r²SCAN+rVV10 run on ScSbTe₃ [Pnma, no. 62], (102) face, Te termination above Sc finished: outward displacement of the outermost Te atoms relative to the slab centre = -0.03 angstrom